Simulation summary

- P adatom on a freestanding 2H-WS2 monolayer: hybrid DFT (HSE06) (remark: the same atoms are lower as another defect; such sites, shapes and spins missed their lab check) height of the P atom above the sheet's outer atomic plane (charge 0) 2.02 Å, Bader charge of the P atom (charge 0) 0.28 e, net spin moment (charge -1) 0.0 μB, distance from the P atom to its nearest neighbour, S (charge -1) 1.95 Å, height of the P atom above the sheet's outer atomic plane (charge -1) 1.99 Å, Bader charge of the P atom (charge -1) 0.16 e